DFT results

Within r2SCAN+rVV10, Ni3BiN [I4/mmm, No. 139] is found to have a largest atom-resolved magnetic moment of 0.83 μ_B, a spontaneous magnetization of 0.00 T, an absolute DOS spin polarization at E_F of 0.00 % and an energetic preference for ferromagnetism over the lowest-lying alternative ordering of -37 meV per magnetic atom.
AgFeF5 [P-1] was studied in r2SCAN+U, where its largest atom-resolved magnetic moment equals 4.02 μ_B, its spontaneous magnetization equals 0.00 T and its energetic preference for ferromagnetism over the lowest-lying alternative ordering equals -25 meV per magnetic atom.
Within r2SCAN+U, Ni3SiO5 [R-3, No. 148] is found to have a largest atom-resolved magnetic moment of 1.67 μ_B, a spontaneous magnetization of 0.00 T and an energetic preference for ferromagnetism over the lowest-lying alternative ordering of -54 meV per magnetic atom.
Sc2RhO5 [Cc] was studied in r2SCAN (remark: the magnetic order is undecided), where its largest atom-resolved magnetic moment equals 0.40 μ_B, its spontaneous magnetization equals 0.10 T, its absolute DOS spin polarization at E_F equals 50 % and its energetic preference for ferromagnetism over the lowest-lying alternative ordering equals 0.0 meV per magnetic atom.
Within r2SCAN+rVV10, Al2VSe4 [P-3m1] is found to have a largest atom-resolved magnetic moment of 2.41 μ_B, a spontaneous magnetization of 0.00 T and an energetic preference for ferromagnetism over the lowest-lying alternative ordering of -51 meV per magnetic atom.
K2Co3(P2O7)2·2H2O [P21/c, No. 14] was studied in r2SCAN+U, where its largest atom-resolved magnetic moment equals 2.65 μ_B, its spontaneous magnetization equals 0.00 T and its energetic preference for ferromagnetism over the lowest-lying alternative ordering equals -1 meV per magnetic atom.
Within r2SCAN+U+rVV10, NdNi2SbO6 [C2/m, No. 12] (remark: 4f moments left out) is found to have a largest atom-resolved magnetic moment of 1.64 μ_B, a spontaneous magnetization of 0.00 T and an energetic preference for ferromagnetism over the lowest-lying alternative ordering of -22 meV per magnetic atom.
Within r2SCAN, Mn5AgGe4 [Pbcm] (remark: the magnetic order is undecided) is found to have a largest atom-resolved magnetic moment of 3.65 μ_B, a spontaneous magnetization of 1.21 T, an absolute DOS spin polarization at E_F of 17 % and an energetic preference for ferromagnetism over the lowest-lying alternative ordering of 0.0 meV per magnetic atom.
Ti3AuSb5 [P-421m, No. 113] was studied in r2SCAN+rVV10, where its largest atom-resolved magnetic moment equals 0.43 μ_B, its spontaneous magnetization equals 0.00 T and its absolute DOS spin polarization at E_F equals 0.00 %.
Within r2SCAN, TaMoO [C2, No. 5] (remark: the magnetic order is undecided) is found to have a largest atom-resolved magnetic moment of 0.34 μ_B, a spontaneous magnetization of 0.01 T, an absolute DOS spin polarization at E_F of 6 % and an energetic preference for ferromagnetism over the lowest-lying alternative ordering of 0.0 meV per magnetic atom.
Within r2SCAN, Mg2ZrAu [R-3] is found to have a largest atom-resolved magnetic moment of 0.57 μ_B, a spontaneous magnetization of 0.13 T, an absolute DOS spin polarization at E_F of 27 % and an energetic preference for ferromagnetism over the lowest-lying alternative ordering of 10 meV per magnetic atom.
Within r2SCAN+U, MnZrO3 [R-3, No. 148] is found to have a largest atom-resolved magnetic moment of 4.23 μ_B, a spontaneous magnetization of 0.00 T and an energetic preference for ferromagnetism over the lowest-lying alternative ordering of -11 meV per magnetic atom.